The ($\mathrm{V_{Ge}}$–$\mathrm{F_{O}}$) defect complex in quartz-type germanium dioxide (charge state -3) was studied in DFT (r2SCAN) (remark: such values missed their lab check; an unsure alignment), where its initial-state Ge 2p binding-energy shift from the perfect crystal (one atom 4.4 Å from the defect's centre) equals -1.91 eV, its initial-state Ge 2p binding-energy shift from the perfect crystal (one atom 4.5 Å from the defect's centre) equals -1.91 eV, its initial-state O 1s binding-energy shift from the perfect crystal (one atom 4.5 Å from the defect's centre) equals -2.02 eV, its initial-state O 1s binding-energy shift from the perfect crystal (one atom 4.6 Å from the defect's centre) equals -1.96 eV, its initial-state O 1s binding-energy shift from the perfect crystal (one atom 4.8 Å from the defect's centre, the 3rd highest in value of 3 sorts there) equals -2.30 eV and its initial-state O 1s binding-energy shift from the perfect crystal (one atom 4.8 Å from the defect's centre, the 2nd highest in value of 3 sorts there) equals -2.13 eV.